Simulation summary

harmonic transition-state theory on RPBE//rev-vdW-DF2 gives the reaction Al(acac)(CH3)* → Al(CH3)* + acac* on Rh(211) (acac: acetylacetonate) (remark: DFT didn't follow the whole path) a log10 of the forward rate constant in s⁻¹ (200 °C) of 1.5, a log10 of the forward rate constant in s⁻¹ (300 °C) of 3.7, a log10 of the forward rate constant in s⁻¹ (400 °C) of 5.2 and a log10 of the backward rate constant in s⁻¹ (300 °C, per site at unit coverages) of 2.2.
r2SCAN+rVV10 gives a Pca2_1 Hf$_{0.5}$Zr$_{0.5}$O$_2$ (111) slab in vacuum (5 cation layers) (c as the polar axis, Hf and Zr alternating plane by plane, 1 O removed from each face of the 45 Å² slab cell with 2 F added for each one) (remark: not checked against measurements; includes the effect of the field from its faces' net charge) an excess stress per face along the cell's 7.14 Å edge (positive if tensile) of 1.42 N/m, an excess stress per face perpendicular to the cell's 7.14 Å edge (positive if tensile) of 1.94 N/m and a magnitude of the shear excess stress per face along the cell's 7.14 Å edge of 0.25 N/m.
hybrid DFT (HSE06) predicts that a Cd-on-La substitution in A-type lanthanum oxide (chemical potentials referenced to the elemental phases) (remark: a hybrid suits this metal reservoir poorly; not checked against measurements) has a formation energy with Fermi level in mid gap of 6.34 eV, a most stable charge with Fermi level in mid gap of -1 e, a formation energy with Fermi level at valence band top (charge +1) of 6.42 eV, a formation energy with Fermi level at valence band top (charge -1) of 8.98 eV and a formation energy with Fermi level at valence band top (charge -3) of 17.53 eV.
rev-vdW-DF2 gives a cyclopentadienyl (Cp) adlayer on Ni(111) (cell cross-section 1.32 nm^2) a work function (0.8 per nm²) of 4.64 eV, a mean Bader charge per adsorbate (0.8 per nm²) of -0.27 e, a work function (1.5 per nm²) of 4.16 eV, a mean Bader charge per adsorbate (1.5 per nm²) of -0.33 e, a work function (2.3 per nm²) of 3.79 eV and a mean Bader charge per adsorbate (2.3 per nm²) of -0.38 e.
r2SCAN+rVV10 gives the reaction Mo(PhEt)2 → C16H19Mo* + H* (by C-H scission, on the surface's metal atoms; Mo(PhEt)2 = bis(ethylbenzene)molybdenum) at a full inhibitor layer of 3-hexyne (bound by hexyne → C6H9* + ½ H2; 2.8 per nm²), less one molecule per cell, on bare TiN(100) surface (simulation cell cross-section 1.78 nm²) (remark: not checked against measurements; a spectator ligand has slipped on or left its metal; a structure isn't fully relaxed) a reaction energy (from the separated reactants to the adsorbed products) of 0.20 eV.
RPBE on r2SCAN+rVV10 geometries predicts that the Ir(001)/P4mm-KNbO$_3$(001)/Ir(001) junction in short circuit (17 cation planes thick, ending in KO, fcc Ir strained to fit the film, abrupt single-domain model) (remark: not checked against measurements; carriers spilled into the film in r2SCAN+rVV10, so barriers and fields reflect a pinned band edge, not the interface) has an out-of-plane electric field in the film (negative if it opposes the polarization) of -1.5 MV/cm.
ωB97M-V without VV10//ωB97X-D3(BJ) predicts that gaseous ZnCl(OtBu) (name: (tert-butoxo)chlorozinc) has a dipole moment of 1.98 D.
r2SCAN with HSE06 band edges predicts that a Pd-on-Zr substitution in tetragonal zirconia (under the most favourable growth conditions for the dopant, Δμ_Pd = -0.08 eV and Δμ_Zr = -8.96 eV relative to the elemental phases) (remark: not checked against measurements) has a formation energy with Fermi level at valence band top (charge +5) of -2.93 eV, a formation energy with Fermi level at valence band top (charge +4) of -2.46 eV, a formation energy with Fermi level at valence band top (charge +3) of -1.77 eV, a formation energy with Fermi level at valence band top (charge +2) of -1.01 eV, a formation energy with Fermi level at valence band top (charge +1) of 1.16 eV and a formation energy with Fermi level at valence band top (charge 0) of 2.31 eV.
PBE0-D3(BJ)//ωB97X-D3(BJ) predicts that the gas-phase dissociative electron attachment e⁻ + B(OEt)3 → B(OEt)2 + OEt⁻ (remark: not checked against measurements) has a thermochemical threshold energy at 0 K of 4.03 eV.
PBE0-D3(BJ) on r2SCAN+rVV10 geometries gives one HCl molecule in low-density SiO$_2$ glass (diffusion bottleneck of a single cell, in an Si9O9 ring, centered 2.72 Å from the closest atom of the guest-free glass, closest contact d(H–O) = 2.71 Å) (remark: not checked against measurements; the glass is a bond-switching model; the top is approximate, as no saddle converged) a barrier to permeation (highest point of the easiest path through the glass, relative to the free gas) of -0.09 eV and a barrier to diffusion (highest point of the easiest path through the glass, relative to the lowest site) of 0.30 eV.
ωB97M-V//ωB97X-D3(BJ) predicts that the gas-phase dissociative ionization e⁻ + TaHCl3 → TaCl3 + H⁺ + 2 e⁻ (remark: not checked against measurements; a ground state's spin is unsure; spin-contaminated) has a thermochemical threshold energy at 0 K of 16.24 eV.
B2GP-PLYP-D3(BJ)//ωB97X-D3(BJ) gives gaseous Rh(CO)(PMe3) (name: carbonyl(trimethylphosphine)rhodium) (remark: not checked against measurements) a vertical ionization energy of 6.95 eV, an adiabatic ionization energy of 6.12 eV, a vertical electron affinity of 1.12 eV, an adiabatic electron affinity of 1.53 eV and an anion vertical detachment energy of 2.12 eV.
DFT-PBEsol predicts that In/Ta co-substituted Pca2₁ Hf$_{0.5}$Zr$_{0.5}$O$_2$ (In on 12.5% of cation sites, Ta on 12.5% of cation sites) (zero pressure, single Hf$_{12}$Zr$_{12}$In$_4$Ta$_4$O$_{64}$ SQS realization, uniform (no nucleation or domain walls) switching via Pbcm with through-plane O displacement past the cations) (remark: not checked against measurements) has a switching barrier of 140.8 meV per formula unit, an energy of the reversed state relative to the start, with the dopants left in place of 1.6 meV per formula unit and a spontaneous polarization (half the charge switched along c) of 68.0 μC/cm².
ωB97M-V//r2SCAN+rVV10 gives the reaction Fe* + AlCl3(g) → [1 Al in Fe's place]* + FeCl3(g) at a top Fe atom (originally bonded to 5 O) on clean (01-12)-oriented α-Fe$_2$O$_3$ slab (1.35 nm^2 surface supercell) (remark: not checked against measurements) a reaction energy of the conversion of -0.65 eV.
a collision-limit estimate on r2SCAN-D4//PBE0-D3(BJ) gives the gas-phase reaction MnCl(CO)5 → Mn(CO)5 + Cl (remark: not checked against measurements) a log10 of an upper bound on the high-pressure rate constant in s⁻¹ (200 °C) of -15.8, a log10 of an upper bound on the high-pressure rate constant in s⁻¹ (300 °C) of -10.0 and a log10 of an upper bound on the high-pressure rate constant in s⁻¹ (400 °C) of -6.0.
r2SCAN+rVV10 predicts that the reaction Si-Si + HF → Si-F + H-Si of one molecule with one Si-Si bond in Si-rich a-SiN:H with 13 at.% H (Si$_{52}$N$_{56}$H$_{16}$ model) (reaction at one typical bond 2.34 Å long, with 3 N and 1 Si around the attacked silicon and 3 N and 1 Si around the outgoing one, whose remaining bonds lie 94°, 101° and 129° from the reacting bond) (remark: the glass is a bond-switching model; other bonds change too; the highest of 2 saddles) has a zero-point correction to the transition-state energy (relative to the free gas and the empty glass) of -0.04 eV.